Computed values

CsVO3 in Pbcm, on the r2SCAN structure; G0W0@HSE06; calculated minimum direct band gap: 5.91 eV
amorphous Si2N2O, O vacancy; HSE06 hybrid DFT (remark: this method missed its lab check in oxides; a learned potential made the glass; only 5 of 12 sites gave a value); standard deviation of the vertical 0 → +1 trap level above the valence band edge, taken over sites: 0.22 eV
tetragonal Au1 Ca2 Cu3 Sn4 in P-4m2; r2SCAN meta-GGA; electric field gradient Vzz at Au: -3.13 ×10²¹ V/m²; electric field gradient asymmetry η at the gold nucleus: 0.00
rhombohedral Co2 Ir3 Rh1 in R-3m; r2SCAN meta-GGA; electric field gradient Vzz at Ir: -1.99 ×10²¹ V/m²; electric field gradient asymmetry η at the iridium nucleus: 0.53; magnitude of the Ir quadrupole coupling constant: 39.2 MHz; highest NQR transition frequency for Ir: 20.5 MHz
Sc3NiIr2Al3 in P-62m, 193Ir Mössbauer spectrum; r2SCAN meta-GGA; Ir quadrupole splitting: 4.00 mm/s; electric field gradient Vzz at Ir: 25.9 ×10²¹ V/m²; electric field gradient asymmetry η at the iridium nucleus: 0.00
NiAuGa in C2/m; r2SCAN meta-GGA; magnitude of the Au quadrupole coupling constant: 240 MHz; highest NQR transition frequency for Au: 122 MHz
monoclinic C12H8Br2N2O2Os in Pc; r2SCAN+rVV10; electric field gradient Vzz at Os: 39.2 ×10²¹ V/m²; electric field gradient asymmetry η at the osmium nucleus: 0.04; magnitude of the Os quadrupole coupling constant: 815 MHz; highest NQR transition frequency for Os: 407 MHz
orthorhombic Co1 La1 Zn2 in Cmcm; r2SCAN + spin-orbit coupling; magnetocrystalline anisotropy constant: 0.057 MJ/m³; magneto-crystalline anisotropy energy E_MCA: 0.026 meV per magnetic atom
orthorhombic Au1 Ni14 Pt1 in Amm2, 197Au Mössbauer spectrum; r2SCAN meta-GGA; Au quadrupole splitting: -1.35 mm/s; electric field gradient Vzz at Au: -12.4 ×10²¹ V/m²; electric field gradient asymmetry η at the gold nucleus: 0.43
SrCu2(BO3)2 in I-42m, at 300 K; r2SCAN meta-GGA; κL: 2.0 W/m-K; phonon thermal conductivity κph in grains of size 100 nm: 1.9 W/m-K; thermal diffusivity of the lattice: 0.88 mm²/s; specific-heat-weighted anharmonic phonon linewidth in percent of frequency: 4.2
tetragonal Hf1 O4 Ti1 in I-4m2; GW (G0W0@r2SCAN); calculated minimum direct band gap: 4.16 eV; calculated Eg (with SOC): 3.80 eV; calculated smallest direct gap including spin–orbit coupling (SOC): 4.15 eV; vs experimental value: Hf1 O4 Ti1 (orthorhombic, Pbcn): optical gap = 3.42 eV (film, annealed, indirect allowed transition, XPS Hf:Ti 0.38:0.62, optical absorption)
tetragonal As1 Cr2 O6 in P4_2/mnm; HSE06 hybrid DFT; calculated band gap: 1.03 eV
hexagonal Co3 Nb2 V1 in P6_3/mmc; r2SCAN meta-GGA; Curie-Weiss temperature θCW: 176 K
MoTe2(0001) [P6_3/mmc] with a PbSe(100) [Fm-3m] overlayer; r2SCAN+rVV10 with HSE06 band edges (remark: this method missed its lab check); CBO (film relative to the substrate): -0.41 eV
BaSr3F8 in Pm-3m, V on Sr's site; r2SCAN with HSE06 band edges; transition level ε(0/-) measured from the VBM: 7.40 eV; transition level ε(0/-) measured down from the CBM: 1.22 eV
tetragonal Ag3 Au4 In1 in I4/mmm, 197Au Mössbauer spectrum; r2SCAN meta-GGA; Au quadrupole splitting: 0.62 mm/s; electric field gradient Vzz at Au: 5.08 ×10²¹ V/m²; electric field gradient asymmetry η at the gold nucleus: 0.98
Li4RhIrGa2 in P-4m2; r2SCAN meta-GGA; electric field gradient Vzz at Ir: -0.48 ×10²¹ V/m²; electric field gradient asymmetry η at the iridium nucleus: 0.00; magnitude of the Ir quadrupole coupling constant: 9.40 MHz; highest NQR transition frequency for Ir: 4.70 MHz
monoclinic Ge1 Sn2 Sr8 in C2/m, 119Sn Mössbauer spectrum; r2SCAN meta-GGA; Sn quadrupole splitting: -0.74 mm/s; electric field gradient Vzz at Sn: 8.45 ×10²¹ V/m²; electric field gradient asymmetry η at the tin nucleus: 0.59
monoclinic B1 Ga2 Ir2 Sr2 in C2/m; r2SCAN meta-GGA; electric field gradient Vzz at Ir: 9.10 ×10²¹ V/m²; electric field gradient asymmetry η at the iridium nucleus: 0.38
monoclinic Ca2 N2 S1 in C2/c; r2SCAN shifted to the HSE06 gap; direct absorption coefficient at 589 nm: 13 per μm
tetragonal Al1 Mn2 V3 in P4mm; r2SCAN meta-GGA; spin wave stiffness D: 2000 meV Å²; exchange stiffness coefficient: 26 pJ/m
Ti4Mn3Ga in P4/mmm; r2SCAN + spin-orbit coupling; magnetocrystalline anisotropy constant: -0.10 MJ/m³; magneto-crystalline anisotropy energy E_MCA: -0.024 meV per magnetic atom
tetragonal Au1 Pd5 Si1 in P4/mmm, 197Au Mössbauer spectrum; r2SCAN meta-GGA; Au quadrupole splitting: 0.36 mm/s; electric field gradient Vzz at Au: 3.36 ×10²¹ V/m²; electric field gradient asymmetry η at the gold nucleus: 0.00
AgMgAsO4 in I-4; GW (G0W0@r2SCAN); calculated band gap: 4.98 eV